First-principles data

Q: What does r²SCAN + transition-state theory with r²SCAN vibrations give for pentatitanium trisilicide (Ti₅Si₃) (P6₃/mcm) (stoichiometric crystal) (remark: this method missed its lab check on diffusion in compounds; a lower path may exist; uses lower magnetic states in which it wasn't relaxed)?
A: The local Arrhenius slope −k_B ∂ln D/∂(1/T) at 300 °C for net-transport, non-tracer D of Si within the basal plane is 6.21 eV, the common logarithm of the basal-plane net-transport diffusivity (not the tracer value) of silicon in cm²/s at 100 °C is -81.6, the common logarithm of the basal-plane net-transport diffusivity (not the tracer value) of silicon in cm²/s at 300 °C is -52.3, the common logarithm of the basal-plane net-transport diffusivity (not the tracer value) of silicon in cm²/s at 400 °C is -44.2, the frequency factor D_0 for net silicon transport perpendicular to the c axis (not tracer diffusion) is 200 cm²/s and the activation volume for net-transport (non-tracer) diffusion of Si in the basal plane is 0.38 atomic volumes.

Task: estimate the PBEsol (partly with r²SCAN force constants) + T-matrix and Boltzmann transport result for gold on the carbon site in 4H-carborundum (4H polytype, hexagonal (h) C site, charge +1, no free-carrier scattering, 1e20 defects/cm³) (remark: the same calculation in r2SCAN missed its lab check on dopants that give free carriers; the defect's scattering is probably a little low; from a small supercell, whose images affect the defect strongly).
Answer: mean phonon-defect scattering rate τ⁻¹ at 2 THz from the force-constant perturbation V_K alone 15 ns⁻¹, mean phonon-defect scattering rate τ⁻¹ at 3 THz from the force-constant perturbation V_K alone 830 ns⁻¹, mean phonon-defect scattering rate τ⁻¹ at 4 THz from the force-constant perturbation V_K alone 120 ns⁻¹, mean phonon-defect scattering rate τ⁻¹ at 6 THz from the force-constant perturbation V_K alone 160 ns⁻¹, mean phonon-defect scattering rate τ⁻¹ at 8 THz from the force-constant perturbation V_K alone 170 ns⁻¹ and mean phonon-defect scattering rate τ⁻¹ at 12 THz from the force-constant perturbation V_K alone 130 ns⁻¹

Q: What does ωB97M-V/SMD//B3LYP-D4 with 12 explicit outer waters and a learned potential's vibrations give for the aqueous conversion of [FeCl(OH)(H2O)4] (octahedral, quintet) to [FeCl(OH)(H2O)3] (trigonal bipyramidal, quintet) (balanced by liquid water) (remark: not checked against measurements; unsure by about 10 kJ/mol)?
A: The standard ΔG at 25 °C is 15.0 kJ mol⁻¹.

Q: What does optB88-vdW//rev-vdW-DF2 give for H adatom overlayer on Ru(0001) (1.02 nm² cell)?
A: The average formation energy per adsorbed species at 15.7 per square nanometre, relative to H₂ in the gas phase is -0.49 eV, the average formation energy per adsorbed species at 17.7 per square nanometre, relative to H₂ in the gas phase is -0.41 eV, the average formation energy per adsorbed species at 21.6 per square nanometre, relative to H₂ in the gas phase is -0.29 eV and the average formation energy per adsorbed species at 23.6 per square nanometre, relative to H₂ in the gas phase is -0.24 eV.

Task: estimate the r2SCAN result for a periodically ordered alloy containing 1 S_N per 8 N lattice sites in aluminium nitride (AlN) (P6₃mc) (wurtzite structure, neutral Al8N7S cell of symmetry P3m1, in tension along [0001], other stresses relaxed) (remark: not checked against measurements; run without spin, though a magnetic state lies lower at the highest stress; earlier instabilities weren't tested).
Answer: ideal tensile strength (first maximum of the true stress) 30.8 GPa, ε_eng at peak tensile stress 12.5 % and solute-induced relative change in the host's ideal strength in tension -28.0 %

Q: What does detailed balance with unit sticking on optB88-vdW//rev-vdW-DF2 give for C2H6 adsorbed on Cu(111) (remark: the same calculation in rev-vdW-DF2 missed its lab check on binding energies)?
A: The log10(k_des/s⁻¹) at 200 °C is 11.1, the log10(k_des/s⁻¹) at 300 °C is 11.4 and the log10(k_des/s⁻¹) at 400 °C is 11.6.

Q: What does CCSD(T)//ωB97X-D3(BJ) give for the reaction SnH₂(NH₂)(g) + e⁻ → SnH(NH₂)⁻(g) + H(g) (remark: not checked against measurements)?
A: The E_th (thermochemical, 0 K) is 0.93 eV.

Task: estimate the B2GP-PLYP-D3(BJ)//ωB97X-D3(BJ) result for the gas-phase dissociation SnCl(NMe2) → SnCl + NMe2 (remark: not checked against measurements).
Answer: dissociation energy at 0 K 2.87 eV

Task: estimate the PBE0-D3(BJ) on r²SCAN+rVV10 geometries result for one HCl molecule in a-Si:H supercell of composition H₁₂Si₁₀₈ (hydrogen atomic fraction 10%) (remark: not checked against measurements; a learned potential made the glass; for the intact gas, which may also react with the glass; may be too low, as a cell with no path isn't counted).
Answer: median activation energy of permeability for 2 model cells (peak of the lowest-barrier path across the glass, gas-phase reference) 2.13 eV and median of E_TS − E_min for diffusion over 2 cells (TS: highest point of the easiest path through the glass, min: lowest-energy site) 2.07 eV

Q: What does PBEsol on r²SCAN+rVV10 geometries give for a shorted capacitor of tetragonal (P4mm) PbTiO3 (001) between RuO2-ended SrRuO3(001) electrodes (17 cation planes thick, ending in PbO, at -1% biaxial strain, cubic perovskite SrRuO3 strained to fit the film, abrupt single-domain model) (remark: the same calculation in r2SCAN+rVV10 missed its lab check; sensitive to spin; carriers spilled into the film in r2SCAN+rVV10, so barriers and fields reflect a pinned band edge, not the interface; includes any change in the interface's bonding)?
A: The ΔΦ_B for electrons (P away from electrode − P toward electrode) is 1.32 eV.

Q: What does rev-vdW-DF2//r²SCAN+rVV10 give for the reaction Ge-H* + SiH3Cl → Ge-Cl* + SiH4 on Ge(100)-(2×1), with one H on each dimer atom (1.28 nm² cell) (remark: not checked against measurements)?
A: The ΔE_r for forming the adsorbed products from the non-interacting reactants is -0.13 eV, the reaction energy between isolated reactants and isolated products is 0.01 eV and the by-product desorption energy is 0.15 eV.

Task: estimate the optB88-vdW//rev-vdW-DF2 result for NBN adsorbed on Mo(110) (remark: the same calculation in rev-vdW-DF2 missed its lab check).
Answer: E_form (ref. NH₃(g), BH₃(g), H₂(g)) -3.10 eV

Task: estimate the r²SCAN-D4//ωB97X-D3(BJ) result for the gas-phase bond fission of BeH₂ yielding BeH + H (remark: not checked against measurements).
Answer: dissociation energy at 0 K 3.77 eV

Task: estimate the LAK on r²SCAN geometries result for an O atom (neighbours Ga at 1.82 Å (which has 3 O), Ga at 1.93 Å (5 O), Ga at 1.96 Å (6 O); 3.02 Å from the defect) at an O vacancy (charge +1; the missing O was bonded to 2 Ga; nearest metals Ga at 1.8 Å, Ga at 1.9 Å, Ga at 2.6 Å, Ga at 3.6 Å and Ga at 3.6 Å) in amorphous Ga₂O₃ (remark: a learned potential made the glass; the structure isn't a minimum in HSE06; this form is never the stable one in HSE06).
Answer: s contribution to the local spin moment in the PAW sphere 0.005 electrons and spin-up minus spin-down p occupancy of the atom's PAW sphere 0.105 electrons

Q: What does rev-vdW-DF2 give for AlH2(EtCp) adsorbed on Al-terminated RuAl(100)?
A: The zero-point energy change on adsorption (ΔZPE) is 0.06 eV, the net atoms-in-molecules (AIM) charge of the adsorbate is -0.47 e, the Δφ on adsorption at 1.07 nm² per adsorbate is -0.03 eV and the highest harmonic wavenumber of the adsorbate is 3120 1/cm.

Task: estimate the optB88-vdW//rev-vdW-DF2 result for the reaction NiCp2* → Ni(cyclo[CCHCHCHCH])(Cp)* + H* on Ni/Si-terminated NiSi(111) precovered with 1.3 (Cp) per nm² (1.54 nm² cell) (remark: the same calculation in rev-vdW-DF2 missed its lab check on clean surfaces' barriers; any barrier to entering the layer is left out).
Answer: transition-state level on the energy profile, with the gas-phase reactant as zero -0.84 eV